First-principles data

the Ir(CH₂CHCH₂)(CO)₃* + O* → Ir(CH₂CHCH)(CO)₃* + OH* step on the (100) surface of Ir was studied in RPBE//rev-vdW-DF2 (remark: this method puts whole depositions too far uphill), where its reaction energy E_rxn, non-interacting separate adsorbates equals -0.45 eV.